| Formula | Space group | Case | Functional | Result |
|---|---|---|---|---|
| magnesium zinc palladium selenide (Mg$_3$Zn$_{12}$PdSe$_{16}$) | I$\bar{4}$2m, #121 | - | r²SCANh | formation energy per atom -0.92 eV atom⁻¹ |
| BaNbCN | P4/nmm, #129 | - | PBEsol | surface energy of the most stable facet and termination 0.46 J m⁻² |
| lithium strontium iridium oxide (LiSr$_2$IrO$_6$) | P1, #1 | - | HSE06 | computed E$_g$^dir 0.72 eV |
| Ta2Si | I4/mcm | - | r²SCAN+rVV10 | K$_0$ 233 GPa |
| silicon monotelluride | Cmc2$_1$, #36 | - | vdW-DF-cx | density 4.73 g/cm³; E$_{hull}$ (compound itself excluded from the hull) 35 meV per atom |
| CuBe2P2N5 | Cmc21 | - | r²SCAN+rVV10 | shear modulus 150 GPa; tensile modulus 371 GPa |
| FeCr2S4 | C2/m | (20-1) surface | RPBE | ΔE_C (RPBE) 4.48 eV |
| AlSi$_{29}$C$_{29}$N | P31m, #157 | - | derived from HSE06, and from the study of doping limits (r²SCAN, against HSE06's band edges) | energy difference between the n-type and p-type doping limits 0.46 eV |